Calculated properties

Q: What does r²SCAN+U give for triclinic Ca1 Co1 O8 P2 Sr1 in P1̄?
A: The vibrational free energy F_vib at T = 50 K is 83 meV atom⁻¹, the vibrational free energy F_vib at T = 100 K is 81 meV atom⁻¹, the vibrational free energy F_vib at T = 200 K is 72 meV atom⁻¹, the vibrational free energy F_vib at T = 298 K is 56 meV atom⁻¹, the vibrational free energy F_vib at T = 600 K is -25 meV atom⁻¹ and the vibrational free energy F_vib at T = 1000 K is -185 meV atom⁻¹.

Task: estimate the r²SCAN+rVV10 result for monoclinic As1 Ca3 P1 in P2₁/c.
Answer: RMS atomic displacement (Ca, a axis, 298 K) 0.098 Å, rms displacement u_rms of Ca along [010] at T = 298 K 0.108 Å, u_rms of Ca along c at 298 K 0.110 Å, RMS atomic displacement (As, a axis, 298 K) 0.090 Å, rms displacement u_rms of As along [010] at T = 298 K 0.104 Å and u_rms of As along c at 298 K 0.100 Å

Q: What does r²SCAN+U+rVV10 give for CdI2-type vanadium diiodide in P3̄m1?
A: The average V vibrational frequency ωav is 180 cm⁻¹ and the average I vibrational frequency ωav is 91 cm⁻¹.

Task: estimate the r2SCAN result for cubic Mn1 S4 Sc2 in Fd3̄m.
Answer: constant-volume specific heat capacity at 298 K 0.576 J/(g K)

Task: estimate the r²SCAN with spin–orbit coupling result for p-type transport in orthorhombic CoPS (cobalt phosphosulfide) in Pbca (remark: The undoped crystal's own electrons and holes change the coefficient by 10 μV/K or more up to 10¹⁸ per cm³ at 900 K, and the second set's often at heavier doping and lower temperature too. Those values hang on the gap, and on giving electrons and holes the same relaxation time. r2SCAN usually makes a gap too narrow. HSE06 gives these bands a gap of 1.88 eV).
Answer: thermopower at 600 K for a doping level of 1e+18 cm⁻³ 648 uV/K, thermopower at 600 K for a doping level of 1e+19 cm⁻³ 450 uV/K, thermopower at 600 K for a doping level of 1e+20 cm⁻³ 258 uV/K and thermopower at 600 K for a doping level of 1e+21 cm⁻³ 112 uV/K

Task: estimate the r²SCAN+U result for monoclinic Ba3 F2 Mn2 O14 V4 in C2/m.
Answer: RMS atomic displacement (Ba, a axis, 298 K) 0.109 Å, rms displacement u_rms of Ba along [010] at T = 298 K 0.100 Å, u_rms of Ba along c at 298 K 0.086 Å, RMS atomic displacement (Mn, a axis, 298 K) 0.096 Å, rms displacement u_rms of Mn along [010] at T = 298 K 0.080 Å and u_rms of Mn along c at 298 K 0.095 Å

Q: What does r2SCAN give for SrCaHf2O6 in Pmc21?
A: The n (E ∥ a) is 2.015, the index of refraction for b-polarized light is 2.025 and the n (E ∥ c) is 2.023.

Task: estimate the r2SCAN result for rhombohedral Cr1 N2 Sc1 in R3̄m (600 K).
Answer: single-grain lattice thermal conductivity κl (a axis, 100 nm grain) 14 W/(m·K), intragrain lattice thermal conductivity along b for a grain size of 100 nm 14 W/(m·K) and grain-interior phonon thermal conductivity parallel to c at 100 nm grain size 10 W/(m·K)

Q: What does r²SCAN with spin–orbit coupling give for alpha-molybdenum ditelluride (remark: The undoped crystal's own electrons and holes change the coefficient by 10 μV/K or more up to 10¹⁹ per cm³ at 900 K, and the second set's often at heavier doping and lower temperature too. Those values, of which some even have their sign reversed, hang on the gap, and on giving electrons and holes the same relaxation time. r2SCAN usually makes a gap too narrow. HSE06 gives these bands a gap of 1.15 eV)?
A: The σa/τ (undoped, 600 K) is 0.0032 ×10¹⁸ per Ω m s, the σa/τ (undoped, 900 K) is 0.10 ×10¹⁸ per Ω m s, the intrinsic c-axis conductivity per unit relaxation time (σc/τ) at T = 600 K is 0.0024 ×10¹⁸ per Ω m s and the intrinsic c-axis conductivity per unit relaxation time (σc/τ) at T = 900 K is 0.068 ×10¹⁸ per Ω m s.

Task: estimate the r2SCAN result for orthorhombic Ca₂GeO₄ (calcium orthogermanate) in Fddd.
Answer: vibrational free energy F_vib at T = 50 K 65 meV atom⁻¹, vibrational free energy F_vib at T = 100 K 64 meV atom⁻¹, vibrational free energy F_vib at T = 200 K 55 meV atom⁻¹, vibrational free energy F_vib at T = 298 K 38 meV atom⁻¹, vibrational free energy F_vib at T = 600 K -49 meV atom⁻¹ and vibrational free energy F_vib at T = 1000 K -220 meV atom⁻¹

Task: estimate the r²SCAN with spin–orbit coupling result for rhombohedral Al1 Sb1 Te1 Zn1 in R3m.
Answer: undoped a-axis Seebeck coefficient at 900 K -266 uV/K and intrinsic Seebeck coefficient along the c axis at 900 K -360 uV/K

Q: What does r2SCAN give for tetragonal B2 Ca2 Ge1 O7 in P4̄2₁m?
A: The V/N is 10.5 A^3/atom.